DFT results

cubic InP (F-43m, cubic), Ru substitutional on In (RuIn), most stable configuration of each charge state | r²SCAN | isotropic elastic dipole in charge state +1 with the Fermi level at the VBM (positive for lattice expansion): -6.8 eV
zinc-blende GaP (F-43m, cubic), Sb substitutional on Ga (SbGa), most stable configuration of each charge state | HSE06 (remark: not checked against measurements) | isotropic elastic dipole in charge state +1 with the Fermi level at the VBM (positive for lattice expansion): 8.5 eV
sphalerite (ZnS), Ti substitutional on Zn (TiZn), most stable configuration of each charge state | r²SCAN (remark: not checked against measurements) | isotropic elastic dipole in charge state 0 (positive for lattice expansion): 3.6 eV
zinc-blende GaSb (F-43m, cubic), Cu substitutional on Ga (CuGa), most stable configuration of each charge state | HSE06 (remark: not checked against measurements) | isotropic elastic dipole in charge state -2 with the Fermi level at the VBM (positive for lattice expansion): -2.3 eV